Simulation summary

tetragonal CuBS2 (space group I-42d) by GGA-PBEsol => net spin moment 0.00 μ_B/atom
cubic cesium thallium yttrium fluoride Cs2TlYF6 (space group Fm-3m) by r²SCAN => volume 22.4 Å^3/atom
MgAu2F8 (space group P-1) by r²SCAN => ρ 5.62 g/cc, energy above the convex hull of competing phases 20 meV/atom, cohesive energy per atom 3.31 eV/atom
hexagonal TbMgAg intermetallic (space group P-62m) by GGA-PBE (remark: 4f moments left out) => net spin moment 0.00 μ_B/atom
cubic lutetium platinum oxide LuPt3O4 (space group Pm-3n), no spin by r²SCAN => ρ 13.71 g/cc, cohesive energy per atom 5.28 eV/atom, density of states at the Fermi level 0.399 per eV per atom
orthorhombic cesium rubidium telluride Cs3RbTe4 (space group Pmc21) by r2SCAN+rVV10 => E_form -1.08 eV/atom
trigonal copper zinc vanadium oxide Cu3Zn2V2O10 (space group P-3m1) by r²SCAN => energy above the convex hull of competing phases 35 meV/atom
Li2MgSiO4 (space group Pc) by r²SCAN => ρ 2.64 g/cc, cohesive energy per atom 5.43 eV/atom